First-principles data

Calculations on PdAg in Fd-3m with HSE12 yield a calculated band gap of 0.00 eV.
Calculations on TaPd₅ in Cmmm, No. 65 (+0.8% biaxial strain in the (010) plane) with MACE-MPA-0 (machine-learned potential) yield a lowest optical phonon at the zone centre (negative if imaginary) of 82.65 cm⁻¹.